{"formula": "ordered K₀.₅Li₀.₅BeF₃", "sg": "P4₂/nnm", "xc": "DFT-r2SCAN", "ε_inf": 1.49}
{"formula": "Ca2YAgSe4", "sg": "Cmmm", "xc": "DFT-r2SCAN", "ε_inf": 6.33}
{"formula": "nickel iron oxide Ni₃FeO₄", "sg": "Fmmm", "xc": "r2SCAN+U", "E_form [eV per atom]": -1.27}
{"formula": "SrSiF₆ (strontium hexafluorosilicate)", "sg": "R-3m", "xc": "DFT-r2SCAN", "atomic volume [Å3/atom]": 11.6}